Simulation summary

formula	space group	system	method	arsenic Bader net charge at a total defect charge of +2 [e]	arsenic Bader net charge at a total defect charge of +1 [e]	arsenic Bader net charge at a total defect charge of 0 [e]
GaAlSb$_2$	P$\bar{4}$m2, no. 115	As$_{\mathrm{Al}}$ defect, ordered phase of the alloy	r2SCAN+rVV10	-0.34	-0.23	-0.14